Simulation summary

In₂ZnPdIr₂Ti₂Hf in Amm2, no. 38 | MS-PBEl | heat of formation: -0.61 eV per atom